Calculated properties

alpha-quartz germanium oxide, (0001) face, 9.5 Å slab by DFT-PBEsol => average nearest-neighbor distance 1.744 Å, distance between the top and bottom atomic planes of the slab 7.099 Å, minimum interatomic distance 1.736 Å
hexagonal Ba2CLi2S [P-6m2] by DFT-PBEsol => enthalpy of formation -0.39 eV atom⁻¹
2H-SSeW by rev-vdW-DF2 => cell volume per atom 19.2 Å³/atom
tetragonal tungsten monoboride, (110) face, 6.6 Å slab by DFT-r2SCAN => workfunction 4.59 eV